Computed values

Q: What does DFT (PBEsol) give for the (11-20) surface of CaMg2S3 [P-3m1] (9.4 Å film)?
A: The ionization potential (IP) is 4.7 eV.

Q: What does vdW-DF3-opt1 give for a 2D sheet of trigonal Sc2CF2 [P-3m1] (2 layers)?
A: The ionization potential (IP) is 5.1 eV.